DFT results

Crystal  Symmetry  System  Functional  Remark  Result
fluorosilicate glass (SiOF) with 7 atomic percent fluorine (model composition Si36F8O68)  -  reaction Si-O + HCl → Si-Cl + H-O of one molecule with one Si-O bond, at one 1.6 Å bond picked as typical, with the attacked Si bonded to 3 O and 1 F, and the leaving O to 2 Si at an angle of 136° to the bond  transition-state theory on r2SCAN+rVV10  not checked against measurements; the glass is a bond-switching model; the highest of 2 saddles; no tunnelling or back reaction  log10 of the prefactor in s⁻¹ (including the zero-point term, 900 °C) 12.6
the reaction MoO2F2(g) + 3/2 HCHO(g) → Mo(s) + 3/2 CO2(g) + 1/2 H2O(g) + 2 HF(g)  -  -  ωB97M(2) with measured sublimation enthalpies  the same calculation in ωB97M-V missed its lab check  reaction enthalpy at 298 K -0.99 eV
reaction of adsorbed NbBr5 with adsorbed Si to form adsorbed NbBr4 and adsorbed SiBr on the Si-terminated (10-12) facet of NbSi2  -  -  rev-vdW-DF2  this method missed its lab check; further bonds break past the saddle  activation barrier from the separately adsorbed reactants 0.44 eV
the gas-phase dissociative ionization e⁻ + MoOCl(OEt) → MoCl(OEt) + O⁺ + 2 e⁻  -  -  r2SCAN-D4//ωB97X-D3(BJ)  not checked against measurements  thermochemical threshold energy at 0 K 20.53 eV
Si-terminated TiSi(210) (lattice constants b < c < a) with adsorbed SiCl2SiCl3  -  -  r2SCAN+rVV10//rev-vdW-DF2  the same calculation in rev-vdW-DF2 missed its lab check  formation energy (against HCl(g), SiH4(g) and H2(g)) -6.11 eV
Si2N2O  Cmc21  F on O's site next to a vacancy of N, in its lowest form at each charge  r2SCAN meta-GGA  not checked against measurements  lowest principal value of the elastic dipole (positive if it expands the crystal) (charge -2, Fermi level at the valence band top) -11.5 eV; middle principal value of the elastic dipole (positive if it expands the crystal) (charge -2, Fermi level at the valence band top) 3.3 eV; highest principal value of the elastic dipole (positive if it expands the crystal) (charge -2, Fermi level at the valence band top) 12.3 eV
zinc-blende InP  F-43m  C on P's site  r2SCAN+rVV10  -  Bader charge of the C atom (defect charge -1) -1.37 e
tungsten aluminum boride MAB phase  -  r2SCAN structure, axes c < a < b  PBEsol + Boltzmann transport with a constant mean free path  the same calculation in r2SCAN missed its lab check; a component's sign depends on the scattering that is assumed; so anisotropic that a polycrystal's value can lie far from the mean  ordinary weak-field Hall coefficient at 295 K (negative if electron-like) (field along a) -11.3 ×10⁻¹⁰ m³/C; ordinary weak-field Hall coefficient at 295 K (negative if electron-like) (field along b) -5.71 ×10⁻¹⁰ m³/C; ordinary weak-field Hall coefficient at 295 K (negative if electron-like) (field along c) -8.59 ×10⁻¹⁰ m³/C; ordinary weak-field Hall coefficient at 295 K (negative if electron-like) (averaged over directions) -8.53 ×10⁻¹⁰ m³/C
β-Si3N4(0001) with 6.0 × 10¹⁴ cm⁻² OH and 6.0 × 10¹⁴ cm⁻² NH  -  reaction O-H* + Ru(tmm)(CO)3 → O-Ru(CO)3(tmm·H)* (Ru(tmm)(CO)3 = tricarbonyl(trimethylenemethane)ruthenium) at a full inhibitor layer of bis(dimethylamino)dimethylsilane (bound by SiMe2(NMe2)2 + H* → SiC4H12N* + C2H7N; 2.0 per nm²), 1.50 nm² cell  optB88-vdW//r2SCAN+rVV10  not checked against measurements; a structure isn't fully relaxed; from a constrained structure, not a true saddle; the slab has a lower form  transition-state energy (relative to the separated reactants) 3.54 eV; activation barrier (from the adsorbed state) 4.11 eV; shift of the transition-state energy by the inhibitor (inhibited less uninhibited surface, each at its best site) 2.86 eV
amorphous SiO2 film surface with an areal OH density of 4.1/nm²  -  RuO4 adsorbed on a full inhibitor layer of CF3COOH (bound by CF3COOH + OH* → C2O2F3* + H2O; 3.4 per nm²), less one molecule per cell,, 1.45 nm² cell  rev-vdW-DF2//r2SCAN+rVV10  not checked against measurements; one patch of a glass that a learned potential made; the slab has a lower form  molecular adsorption energy (negative if bound) -0.38 eV
monoclinic zirconium dioxide  P2_1/c, No. 14  native oxygen interstitial (O_{i}), charge 0, on the O site with 3 Zr at 2.05 to 2.16 Å  r2SCAN meta-GGA  such values missed their lab check, which had only other elements  initial-state Zr 3d binding-energy shift from the perfect crystal (one atom 2.2 Å from the defect's centre) 0.29 eV; initial-state Zr 3d binding-energy shift from the perfect crystal (one atom 2.3 Å from the defect's centre) 0.19 eV; initial-state Zr 3d binding-energy shift from the perfect crystal (one atom 2.4 Å from the defect's centre) 0.24 eV; initial-state Zr 3d binding-energy shift from the perfect crystal (one atom 3.1 Å from the defect's centre) 0.04 eV; initial-state Zr 3d binding-energy shift from the perfect crystal (one atom 3.2 Å from the defect's centre) 0.05 eV; initial-state Zr 3d binding-energy shift from the perfect crystal (one atom 3.3 Å from the defect's centre) 0.03 eV
wurtzite CdSe  P63mc  Sb on Se's site, in the growth that favours it most, with chemical potentials relative to the elements of 0 eV for Sb and -1.29 eV for Se  r2SCAN+rVV10 with HSE06 band edges  not checked against measurements  formation energy with Fermi level at valence band top (charge +3) 0.71 eV; formation energy with Fermi level at valence band top (charge +2) 0.93 eV; formation energy with Fermi level at valence band top (charge +1) 0.93 eV; formation energy with Fermi level at valence band top (charge -1) 2.17 eV
unsupported (110) nanosheet comprising 8 cationic layers of m-HfO2 (P21/c)  -  with 3 × (O replaced by 2 F) on each face per 38 Å² cell  r2SCAN+rVV10  the same calculation in HSE06 missed its lab check; the k-mesh can miss a band edge  ionisation energy (from the bulk band edge, mean of both faces) 9.93 eV
Zr (zirconium)  P6_3/mmc, No. 194  Al_Zr at the (0001) I2 stacking fault  r2SCAN meta-GGA  not checked against measurements  segregation energy (on the site nearest the fault plane, negative if bound) -0.235 eV
sublimation 1/2 Mg2(thd)2(dmamp)2(s) → MgC17H33NO3(g)  -  molecular crystal, space group P-1, 1 formula unit per primitive cell  rev-vdW-DF2  this method missed its lab check on differences between like compounds; this functional's sublimation energies depend on the pseudopotentials  static sublimation energy (no vibrations) 206.4 kJ/mol; sublimation enthalpy at 298 K (estimated as the static energy minus 2RT) 201.5 kJ/mol
amorphous oxide with a metal composition of In:Ga:Zn = 1:1:4  -  Zn atom (bonded to 4 O at 1.86 to 2.03 Å), defect-free, quenched sample 2  r2SCAN meta-GGA  such values missed their lab check; a learned potential made the glass  quadrupole coupling C_Q of ⁶⁷Zn -22.4 MHz; field-gradient asymmetry η 0.66
zinc-blende SiGe  F-43m  interstitial C, an ordered alloy, charge +1, spin 1/2, about C2v symmetry, nucleus: Si with 4 Ge at 2.38 to 2.40 Å, 6.94 Å from the atom with the most spin, mean of 4 alike  HSE06 hybrid DFT  sensitive to the k-mesh  net spin on the atom (in its Voronoi cell) 0.003 electrons
reaction Ti(N(CH3)2)2Cp(NH)* → Ti(N(CH3)2)2CpN* + H* on N/Ti-terminated TiN(100)  -  -  harmonic transition-state theory on rev-vdW-DF2  this method missed its lab check on barriers  log10 of the forward rate constant in s⁻¹ (200 °C) -2.1; log10 of the forward rate constant in s⁻¹ (300 °C) 0.6; log10 of the forward rate constant in s⁻¹ (400 °C) 2.6; log10 of the backward rate constant in s⁻¹ (300 °C, per site at unit coverages) 7.1
O atom transfer from adsorbed cyclo[C(CH2CH3)(O)CHCHCHCH] to the Co(0001) surface to leave adsorbed EtCp  -  -  r2SCAN+rVV10//rev-vdW-DF2  not checked against measurements  reaction energy (each species adsorbed separately) -0.64 eV
2H-molybdenum disulphide  -  oxygen–hydrogen defect pair (O_{S}–H_{i}), 2H polytype, at the measured lattice, charge +1, C3v symmetry, local vibrational mode: the 3rd highest of 3  r2SCAN meta-GGA  -  share of the mode's kinetic energy (on the defect's O) 0.70; share of the mode's kinetic energy (on the defect's H) 0.04; share of the mode's kinetic energy (on a Mo 2.17 Å from the defect's O, the highest in share of 3 such) 0.04; share of the mode's kinetic energy (on a Mo 2.17 Å from the defect's O, the 2nd highest in share of 3 such) 0.04; share of the mode's kinetic energy (on a Mo 2.17 Å from the defect's O, the 3rd highest in share of 3 such) 0.04; angle of the motion from the c axis (for the defect's O) 0 degrees
graphite (0001)  -  one impact of a neutral 5 eV Ar atom, incident at 45° from the normal, on a line that passes 2.00 Å from C at the top and 1.01 Å from C at the top, slab at 0 K, depths below the host's highest atom, negative above it  r2SCAN molecular dynamics  the total energy wasn't well conserved; one trajectory, not a mean  kinetic energy of the projectile (at 1.3 fs) 5.03 eV; kinetic energy of the projectile (at 15.6 fs) 4.96 eV; kinetic energy of the projectile (at 28.6 fs) 4.56 eV; kinetic energy of the projectile (at 44.2 fs) 3.31 eV; kinetic energy of the projectile (at 52 fs) 2.61 eV; kinetic energy of the projectile (at 62.4 fs) 2.26 eV
clean amorphous InGaZnO4  -  Cl atom (bonded to Zn, and to Zn of the surface) of intact adsorbed ZnCl2, coverage 0.86 per nm²  r2SCAN on r2SCAN+rVV10 geometries  one small patch, and a learned potential made the glass  Bader charge of Cl (ground state) -0.57 e; Bader charge of Cl (with the core hole, counting its charge) 0.09 e; adsorbate's gain of Bader electrons with the core hole (which overstates the charge transfer) 0.28
La5Ni2Al3  Cmcm, No. 63  r2SCAN structure, axes b < c < a  r2SCAN meta-GGA  -  ballistic conductance per area (across the (111) plane) 0.256 ×10¹⁵ S/m²
clean Si(001)-2×1  -  band of the bend of GeH bonded to B, Ge and two Si (2 modes per cell) at the reacting site after the step BH3(g) → BH2* + H* (at the two atoms of one dimer (bare Ge and bare Ge)), 2.4 nm² cell  r2SCAN+rVV10  the product may have lower forms  share of the named motion in the band 72 %